Simulation summary

Calculations on the reaction Rh(acac)3(g) + 3/2 chd(g) → Rh(s) + 3 Hacac(g) + 3/2 C6H6(g) (Hacac: acetylacetone (enol), acac: acetylacetonate, chd: 1,3-cyclohexadiene) with RPBE//rev-vdW-DF2 (remark: this method missed its lab check, putting depositions too far uphill) yield a ΔEel for the reaction of -1.70 eV, a Gibbs free energy change at 200 °C for gaseous reactants and products each at 1 bar of -3.52 eV, a Gibbs free energy change at 300 °C for gaseous reactants and products each at 1 bar of -3.87 eV and a Gibbs free energy change at 400 °C for gaseous reactants and products each at 1 bar of -4.20 eV. With RPBE//rev-vdW-DF2, we obtain for W(C₆H₆)₂(gas) + 3 H₂(gas) → W(solid) + C₆H₆(gas) + 3 C₂H₄(gas) (remark: this method missed its lab check, putting depositions too far uphill) a ΔEel for the reaction of -2.60 eV, a Gibbs free energy change at 200 °C for gaseous reactants and products each at 1 bar of -2.81 eV, a Gibbs free energy change at 300 °C for gaseous reactants and products each at 1 bar of -2.94 eV and a Gibbs free energy change at 400 °C for gaseous reactants and products each at 1 bar of -3.06 eV. With rev-vdW-DF2, we obtain for the reaction Zr(N(CH3)2)4(g) + 3 Al(CH3)3(g) → ZrAl3(s) + 4 CH3NCH2(g) + 5/2 C2H6(g) + 4 CH4(g) (remark: this method missed its lab check, putting depositions too far uphill) a ΔEel for the reaction of 0.32 eV, a Gibbs free energy change at 200 °C for gaseous reactants and products each at 1 bar of -2.98 eV, a Gibbs free energy change at 300 °C for gaseous reactants and products each at 1 bar of -3.64 eV and a Gibbs free energy change at 400 °C for gaseous reactants and products each at 1 bar of -4.28 eV. Calculations on the reaction MoO2I2(g) + 7/3 BH3(g) → Mo(s) + 1/3 BI3(g) + 2 BH2OH(g) + HI(g) with rev-vdW-DF2 (remark: this method missed its lab check, putting depositions too far uphill) yield a ΔEel for the reaction of -2.86 eV, a Gibbs free energy change at 200 °C for gaseous reactants and products each at 1 bar of -2.61 eV, a Gibbs free energy change at 300 °C for gaseous reactants and products each at 1 bar of -2.60 eV and a Gibbs free energy change at 400 °C for gaseous reactants and products each at 1 bar of -2.59 eV. Calculations on the conversion of gaseous TiI₄ + Si₂Cl₆ + 5 H₂ into solid TiSi₂ and gaseous 6 HCl + 4 HI with r2SCAN+rVV10//rev-vdW-DF2 (remark: this method missed its lab check, putting depositions too far uphill) yield a ΔEel for the reaction of 7.65 eV, a Gibbs free energy change at 200 °C for gaseous reactants and products each at 1 bar of 5.39 eV, a Gibbs free energy change at 300 °C for gaseous reactants and products each at 1 bar of 4.94 eV and a Gibbs free energy change at 400 °C for gaseous reactants and products each at 1 bar of 4.51 eV. With RPBE//rev-vdW-DF2, we obtain for the reaction 2 MoOCl4(g) + 9/4 (CH3)3CNH2(g) → Mo2N(s) + CH3C(CH2)CH3(g) + 5/4 CH3C(CH2)NH2(g) + 3/4 CO2(g) + 1/2 CO(g) + 8 HCl(g) (remark: this method missed its lab check, putting depositions too far uphill) a ΔEel for the reaction of 5.35 eV, a Gibbs free energy change at 200 °C for gaseous reactants and products each at 1 bar of -0.49 eV, a Gibbs free energy change at 300 °C for gaseous reactants and products each at 1 bar of -1.51 eV and a Gibbs free energy change at 400 °C for gaseous reactants and products each at 1 bar of -2.53 eV. Calculations on the reaction Zr(CH3O)(MeCp)2(CH3)(g) + 2 SiHCl3(g) + H2(g) → ZrSi2(s) + MeCpH(g) + cyclo[C(CH2)CHCHCHCH](g) + 1/2 C2H4(g) + HCHO(g) + 6 HCl(g) (MeCpH: 1-methylcyclopentadiene) with optB88-vdW//rev-vdW-DF2 (remark: this method missed its lab check, putting depositions too far uphill) yield a ΔEel for the reaction of 9.58 eV, a Gibbs free energy change at 200 °C for gaseous reactants and products each at 1 bar of 5.41 eV, a Gibbs free energy change at 300 °C for gaseous reactants and products each at 1 bar of 4.63 eV and a Gibbs free energy change at 400 °C for gaseous reactants and products each at 1 bar of 3.86 eV. With rev-vdW-DF2, we obtain for the reaction Ni(CH2CHCH2)Cp(g) + 2 chd(g) → Ni(s) + 10/3 C6H6(g) + 3 H2(g) (chd: 1,3-cyclohexadiene) (remark: this method missed its lab check, putting depositions too far uphill) a ΔEel for the reaction of -1.70 eV, a Gibbs free energy change at 200 °C for gaseous reactants and products each at 1 bar of -3.98 eV, a Gibbs free energy change at 300 °C for gaseous reactants and products each at 1 bar of -4.34 eV and a Gibbs free energy change at 400 °C for gaseous reactants and products each at 1 bar of -4.71 eV.